## bare Co(0001), surface Co atom (bonded to 9 Co, and to 2 N of the adsorbate; level with the adsorbate-free surface's top heavy atom) beside intact adsorbed N2O, coverage 1.19 per nm²
RPBE ΔSCF on r²SCAN+rVV10 geometries results
remark: at best metastable, as a reacted form is lower; about the mean of a spin-split line
Co 2p3/2 BE shift from the substrate signal: -0.14 eV

## bare Pt(111), Co atom (in C5H5Co; bonded to 5 C, and to 3 Pt of the surface) of the adsorbed product of the step Co(C5H5)(CO)* → Co(C5H5)* + CO* (earlier: CoCp(CO)2 dissociates at its bond to CO), coverage 0.94 per nm²
r²SCAN ΔSCF on r²SCAN+rVV10 geometries results
remark: not checked against measurements; the program warned about the relaxation's electronic state; the product may have lower forms; less sure for a transition metal in a compound
core-level Co 2p3/2 binding-energy shift (relative to Co bonded to 7 C in gaseous CoCp(CO)2, after adding the adsorbate-free surface's work function): -2.25 eV
initial-state part of the Co 2p3/2 shift (relative to Co bonded to 7 C in gaseous CoCp(CO)2, after adding the adsorbate-free surface's work function): 0.94 eV
final-state (screening) part of the Co 2p3/2 shift (relative to Co bonded to 7 C in gaseous CoCp(CO)2, after adding the adsorbate-free surface's work function): -3.19 eV

## clean monoclinic ZrO₂(-111) surface, Co atom (in C12H10Co2O6; bonded to 6 C and Co) of reacted dicobalt hexacarbonyl tert-butylacetylene (rearranged), surface coverage 0.75 nm⁻²
HSE06 ΔSCF on r²SCAN+rVV10 geometries results
remark: not checked against measurements; other products may be lower; less sure for a transition metal in a compound
core-level Co 2p3/2 binding-energy shift (relative to Co bonded to 5 C and Co in gaseous CCTBA): -0.36 eV

## Ir(111), with a quarter layer of O in fcc hollows (2×2), Co atom (bonded to 3 C and N, and to 2 Ir of the surface) of intact adsorbed Co(CO)3(NO), coverage 0.98 per nm²
PBEsol ΔSCF on r²SCAN+rVV10 geometries results
remark: not checked against measurements; partly dissociated, with a bond stretched by over 18%; at best metastable, as a reacted form is lower; less sure for a transition metal in a compound
work-function-corrected Co 2p3/2 binding-energy shift (φ of the adsorbate-free surface added) relative to Co coordinated by N and 3 C in the free Co(CO)₃(NO) molecule: -2.47 eV

## clean Si-Co-Si trilayer-terminated CoSi₂(111), surface Co atom (bonded to 7 Si, and to Mo of the adsorbate; 0.7 Å below the adsorbate-free surface's top heavy atom) beside intact adsorbed MoCl5, surface coverage 0.91 nm⁻²
RPBE ΔSCF on r²SCAN+rVV10 geometries results
remark: its lab check passed, but had no case like this; at best metastable, as a reacted form is lower
Co 2p3/2 BE shift from the substrate signal: 0.01 eV